Q: What does r2SCAN-D4//ωB97X-D3(BJ) give for the gas-phase dissociative electron attachment e⁻ + Te(iPr)Cl → TeCl⁻ + iPr (remark: not checked against measurements)?
A: The thermochemical threshold E_th(0 K) is -0.36 eV.

Task: estimate the ωB97M-V//ωB97X-D3(BJ) result for the gas-phase dissociative electron attachment e⁻ + MoOCl(OEt) → MoCl(OEt)⁻ + O (remark: not checked against measurements).
Answer: thermochemical threshold E_th(0 K) 5.21 eV

Q: What does B2GP-PLYP-D3(BJ)//ωB97X-D3(BJ) give for the gas-phase dissociative electron attachment e⁻ + ZnH(NEtMe) → Zn(NEtMe) + H⁻ (remark: not checked against measurements)?
A: The thermochemical threshold E_th(0 K) is 2.90 eV.

Task: estimate the ωB97M-V//ωB97X-D3(BJ) result for gas-phase negative ion formation via e⁻ + COF2 → CF2 + O⁻ (remark: not checked against measurements).
Answer: thermochemical threshold E_th(0 K) 5.27 eV